crystal & symmetry & case & theory & remark & result \\
\hline
orthorhombic ZrSi$_2$ & No. 63 & substitutional Co (Co_Zr) in the off-centre configuration & PBEsol & not checked against measurements & relative formation energy of Co (most stable site = 0) under extreme Zr-rich conditions, at which a native defect forms at no energy cost 3.37 eV; relative formation energy of Co (most stable site = 0) under extreme Si-rich conditions, at which a native defect forms at no energy cost 0.00 eV; ΔE$_f$ relative to the most stable Co site (midpoint chemical potentials) 0.63 eV \\
Br⁻ + AlHBr⁺ ion-pair channel of gas-phase AlHBr$_2$ under electron impact & - & - & CCSD(T)//ωB97X-D3(BJ) & not checked against measurements & E$_{th}$ (thermochemical, 0 K) 8.35 eV \\
(10$\bar{1}$0)-oriented 180° domain wall in Al$_{0.833}$Sc$_{0.083}$B$_{0.083}$N with the wurtzite structure & - & zigzag IDB*, single disorder realization, 216 sites & HSE06 on r2SCAN+rVV10 geometries & not checked against measurements; the walls aren't all flat & domain wall energy density 242 mJ/m²; mean E$_b$ for domain wall motion by one step, wall kept flat 503 mJ/m² \\
a shorted capacitor of polar (Pca21) ZrO2 (111) between Si-ended CoSi2(111) electrodes & - & 6 cation planes thick, fluorite-type CoSi2 strained to fit the film, abrupt single-domain model, polarization counted from cubic fluorite, at the interface that the polarization points toward & r2SCAN+rVV10 & not checked against measurements & vertical distance between the outermost film cations and the electrode's surface plane 2.53 angstrom; electrode rumpling (first atomic layer) 0.18 angstrom; Q$_{Bader}$/A of the electrode's nearer half 0.45 e/nm²; average net charge on the film's outermost oxygen atoms from Bader analysis -1.42 e; maximum O–cation rumpling at the film's termination (positive for O outward) 0.92 angstrom \\